| Crystal | Space group | Case | Functional | Remark | Electron band mass [mₑ] | observed |
|---|---|---|---|---|---|---|
| CdZnSSe | P3m1 | +3.6% uniaxial strain along [0001], other dimensions held | LDA | doubtful: the gap is so narrow that the bands may be inverted | 0.06 | - |
| ordered YSc0.5In0.5N2 | R3m, rhombohedral | +1.5% shear deformation between [1-100] and [0001] | PBEsol | doubtful | 0.37 | - |
| Ca2TiPtO6 | C2/m, monoclinic | - | PBE | - | 0.84 | - |
| K3AgCr2O8 | P-3m1, trigonal | - | r²SCAN | doubtful | 3.28 | - |
| KCuSeO6 | P312, trigonal | 12 GPa | PBEsol+D3(BJ) | - | 2.57 | - |
| ordered W0.5Mo0.5S2 | R3m, rhombohedral | [11-20] axis strained uniaxially by +1% | PBE+D3(BJ) | doubtful | 0.62 | - |
| CaZrO2I2 | P4mm, tetragonal | 0.5 GPa | LDA | - | 0.69 | - |
| GeSi5 | P3m1, trigonal | - | PBE | - | 0.28 | - |
| ordered CdS0.75Se0.25 | P-43m, cubic | [110] axis strained uniaxially by -2% | PBE | - | 0.10 | - |
| ordered Sc0.25In0.25Al0.5N | P2/m, monoclinic | - | revPBE | doubtful | 0.56 | - |
| half-Heusler TaFeSb | - | +0.5% (001) biaxial strain | PBEsol | doubtful | 0.33 | - |
| gamma-copper(I) bromide | - | -1% (111) biaxial strain | r²SCAN | - | 0.19 | unstrained CuBr (F-43m): electron mass = 0.28 m_e (from emission band temperature shift, exciton-electron collision emission) |
| Na6SnWO8 | P2, monoclinic | - | r²SCAN | doubtful | 1.69 | - |
| AlSb | F-43m | on the lattice of GaSb | r2SCAN+D4 | - | 0.31 | unstrained AlSb (F-43m): electron mass = 0.39 m_e (300 K) |
| RbLaAu4O8 | I-4, tetragonal | -1.2% (001) biaxial strain | WC | doubtful: the k-points may have missed a band edge, or a crossing of bands | 1.44 | - |
| SnCaHf2O6 | Amm2, orthorhombic | - | PBE | - | 0.86 | - |
| Ga4Al2PAs5 | Cm | +3% biaxial strain in the (100) plane | PBEsol | - | 0.05 | - |
| RbLiF2 | C2/c | +2.4% uniaxial strain along [100], other dimensions held | PBEsol | - | 0.54 | - |
| Si2GeO6 | C2, monoclinic | -2% (001) biaxial strain | vdW-DF2 | - | 0.57 | - |
| ZnInGaTe4 | C2, monoclinic | +3% (001) biaxial strain | r²SCAN | - | 0.13 | - |
| ordered Cs0.5Li0.5TaO3 | Fm-3m, cubic | - | PBEsol | - | 0.39 | - |
| Hf3SnO8 | Fmm2, orthorhombic | - | PBEsol | - | 0.68 | - |
| MoSeTe | Imm2, orthorhombic | ordered, space group Imm2, 65% unlike pairs | PBE+D2 | - | 0.56 | - |
| K2NaCl3 | I4/mmm, tetragonal | -3% (001) biaxial strain | PBE+D3(BJ) | - | 0.43 | - |
| bismuth vanadate | Cmmm, orthorhombic | - | mBJ | - | 0.66 | - |
| CaMg2Bi2 | P-3m1 | +1% biaxial strain in the (0001) plane | PBEsol | - | 0.04 | - |
| ordered Cd0.5Zn0.5Te | P-4m2, tetragonal | - | PBEsol | - | 0.07 | - |
| ordered Sc0.4In0.4Ga0.2N | Cm, monoclinic | +3% shear deformation between [100] and [010] | PBEsol | - | 0.20 | - |
| Zr2As3PS12 | Pm, monoclinic | - | PBE | - | 0.84 | - |
| ordered ZnS0.5Te0.5 | P3m1, trigonal | - | PBE | - | 0.11 | - |
| YLuTa2O8 | P2 | +2.4% biaxial strain in the (010) plane, other dimensions held | PBEsol | - | 1.90 | - |
| bismuth oxybromide | P4/nmm, tetragonal | fixed BiOCl cell | r2SCAN+D3(BJ) | - | 0.41 | - |